Simulation summary

crystal  symmetry  case  theory  remark  result  expt.
ordered BaI$_{0.5}$Br$_{1.5}$  P$\bar{4}$m2  -  PBEsol  -  heat of formation -2.29 eV atom⁻¹  -
CdZn$_{5}$MgSe$_{7}$  Cm  -  evGW0@r2SCAN  -  calculated direct gap E$_{g}$,dir 2.543 eV  -
Bi$_{6}$Ag$_{3}$PtNi$_{2}$  R$\bar{3}$  +1% biaxial strain in the (0001) plane, other dimensions held  PBEsol  without LO-TO splitting  top zone-centre optical mode 171 cm⁻¹  -
Au$_{6}$Nb$_{2}$Ta  R$\bar{3}$m  at 8 GPa  HSE06  without LO-TO splitting  top zone-centre optical mode 202 cm⁻¹  -
InAgTi  P6$_{3}$/mmc  -  r2SCAN+rVV10  -  heat of formation -0.07 eV atom⁻¹  -
B2 CoGa  Pm-3m  -  r2SCAN  -  heat of formation -0.18 eV atom⁻¹  formation enthalpy -71 kJ/mol (B2)
Mo$_{3}$Nb  Immm  at 8 GPa  BLYP  -  volume per atom 16.4 Å³/atom  -
GeS2  P3121  -1.5% biaxial strain in the (0001) plane  optB88-vdW  without LO-TO splitting  top zone-centre optical mode 375 cm⁻¹  -